Task: estimate the DFT-LDA result for CaCoF4 (No. 88).
Answer: maximum local spin moment 2.737 Bohr magnetons